Computed values

Task: estimate the PET-OMAD-S+D3(BJ) (machine-learned potential) result for KGaGeSe4 (I-4).
Answer: formation enthalpy -0.6 eV per atom

Task: estimate the HSE03 result for ordered Zr0.5Ti0.5Zn2 (Pmmm).
Answer: density of electronic states g(E) within roughly 0.2 eV on either side of the Fermi level 0.603 states/eV per atom

Task: estimate the HISS result for AgCuF6 (R-3) (+1.2% biaxial strain in the (11-20) plane).
Answer: lowest optical phonon frequency at Γ (imaginary shown as negative) 112.4 cm^-1

Q: What does MACE-MPA-0 (machine-learned potential) give for Hf3Mn2In (Cmmm)?
A: The bulk modulus B is 98 GPa.

Task: estimate the r²SCAN result for Au3Ga2 (P-3m1) (remark: without LO-TO splitting).
Answer: top zone-centre optical mode 175 cm^-1

Q: What does r²SCAN give for Ti2AuH2 (I4/mmm) (remark: without LO-TO splitting)?
A: The top zone-centre optical mode is 1329 cm^-1.

Q: What does GGA-PBEsol give for NbPdSi (I4mm)?
A: The density of electronic states g(E) within roughly 0.2 eV on either side of the Fermi level is 0.574 states/eV per atom, the mean Fermi velocity ⟨v_F⟩ is 3.588 10⁵ m/s, the shear modulus (VRH average) is 60.12 GPa, the Young's modulus (Voigt–Reuss–Hill average) is 164.1 GPa, the single-crystal elastic constant C11 is 253.0 GPa and the single-crystal elastic constant C12 is 190.7 GPa.

Task: estimate the AM05 result for Nb6CuAg3 (Amm2).
Answer: density of electronic states g(E) within roughly 0.4 eV on either side of the Fermi level 0.639 states/eV per atom

Q: What does r²SCAN give for BaZrS3 (barium zirconium trisulfide) (Cmmm)?
A: The cell length a is 6.938 Å, the lattice parameter b is 14.74 Å, the c-axis length is 5.000 Å, the volumetric mass density is 4.219 g cm⁻³ and the average nearest-neighbor distance is 2.662 Å.

Q: What does PET-OMAD-S (machine-learned potential) give for SrMg2ZnGa (I4mm)?
A: The shear modulus (VRH average) is 16.59 GPa, the Young's modulus (Voigt–Reuss–Hill average) is 43.62 GPa, the single-crystal elastic constant C11 is 46.69 GPa, the single-crystal elastic constant C12 is 35.26 GPa, the single-crystal elastic constant C13 is 33.33 GPa and the single-crystal elastic constant C33 is 56.44 GPa.

Task: estimate the r²SCAN result for IrCd2 (Fm-3m) (remark: doubtful: two programs disagree under PBEsol).
Answer: volumetric mass density 10.97 g cm⁻³

Task: estimate the SevenNet-l3i5 (machine-learned potential) result for CsLiGeF6 (P312) (under biaxial strain of +3% in the (0001) plane).
Answer: atomic volume 18 Å^3/atom